Simulation summary

| Formula | Method | Remark | Result |
|---|---|---|---|
| GdTaO$_4$(010) on an InS(100) substrate | r2SCAN+rVV10 | - | W$_{sep}$ 0.399 J m-2; shortest distance across the interface 2.15 angstrom; interfacial dipole energy -1.07 eV |
| Ba$_3$Nb$_2$O$_8$(01$\bar{1}$2) on a BaMg$_2$Bi$_2$(10$\bar{1}$1) substrate | r2SCAN+rVV10 | - | W$_{sep}$ 0.693 J m-2; shortest distance across the interface 1.97 angstrom; interfacial dipole energy -1.67 eV |
| Pm-3n Cr3Si(111) on P63/mmc Nb4AlC3(0001) | r2SCAN+rVV10 | - | W$_{sep}$ 5.05 J m-2; shortest distance across the interface 2.62 angstrom; ΔΦ (Cr$_3$Si relative to Nb$_4$AlC$_3$) -0.423 eV |
| CuScO$_2$(11$\bar{2}$2) on a Ge(100) substrate, lattice match 3 | r2SCAN+rVV10 | - | W$_{sep}$ 1.44 J m-2; shortest distance across the interface 1.85 angstrom; interfacial dipole energy -0.500 eV |
| Cu(111) on a BaMg$_2$P$_2$(0001) substrate | r2SCAN+rVV10 | this method failed a lab check: work of separation | W$_{sep}$ 1.43 J m-2 |
| CdCN$_2$(01$\bar{1}$2) on a monoclinic HfZrO$_4$(001) [ferroelectric hafnia (100)] substrate, lattice match 2 | r2SCAN+rVV10 | - | W$_{sep}$ 0.772 J m-2; shortest distance across the interface 2.28 angstrom; interfacial dipole energy -0.872 eV |
| Cr(111) on a hexagonal CdS(0001)B substrate, lattice match 2 | r2SCAN+rVV10 | this method failed a lab check: work of separation | W$_{sep}$ 2.28 J m-2 |
| Nb$_2$GaC(0001) on a TaC(100) substrate | r2SCAN+rVV10 | - | W$_{sep}$ 4.02 J m-2; shortest distance across the interface 2.25 angstrom; ΔΦ (Nb$_2$GaC relative to TaC) 1.17 eV |
| Cmc21 Bi2SiO5(100) on P42/nmc ZrO2(100) | r2SCAN+rVV10 | - | W$_{sep}$ 1.81 J m-2; shortest distance across the interface 2.09 angstrom; interfacial dipole energy 1.90 eV |
| Ta(110) on an Ag$_2$O(110) substrate | r2SCAN+rVV10 | this method failed a lab check: work of separation | W$_{sep}$ 5.46 J m-2 |
| Pnnm RuP2(101) on F-43m ZnTe(100) | r2SCAN+rVV10 | - | W$_{sep}$ 1.24 J m-2; shortest distance across the interface 2.29 angstrom; interfacial dipole energy 0.314 eV |
| PdHg(101) on a BaWO$_4$(101) substrate | r2SCAN+rVV10 | this method failed a lab check: work of separation | W$_{sep}$ 0.422 J m-2 |
| PrPt$_2$(100) on a HfN(100) substrate | r2SCAN+rVV10 | - | W$_{sep}$ 2.29 J m-2; shortest distance across the interface 2.24 angstrom; ΔΦ (PrPt$_2$ relative to HfN) 2.07 eV |
| NbAs(103) on a Mg$_2$Ge(111) substrate | r2SCAN+rVV10 | this method failed a lab check: work of separation | W$_{sep}$ 1.04 J m-2 |
| V(110) on a V$_2$C(110) substrate | r2SCAN+rVV10 | - | W$_{sep}$ 4.99 J m-2; shortest distance across the interface 2.06 angstrom; ΔΦ (V relative to V$_2$C) 1.81 eV |
| P4132 Ta3Al2C(100) on R-3m RbNdS2(0001) | r2SCAN+rVV10 | this method failed a lab check: work of separation | W$_{sep}$ 0.554 J m-2 |